BN (F-43m), B on N's site, charge 0, spin 1, about Cs symmetry, nucleus: B with 3 N at 1.55 to 1.58 Å and 1 B at 1.59 Å, 1.59 Å from the atom with the most spin / PBEsol on HSE06 geometries (remark: the ground state is unsure) / ¹¹B Fermi contact term A$_{iso}$ -4.23 MHz / dipolar hyperfine coupling T of ¹¹B (A∥ = a$_{iso}$ + 2T) 2.32 MHz / ¹¹B quadrupolar coupling constant C$_Q$ -2.23 MHz / Voronoi spin population of the atom 0.026 electrons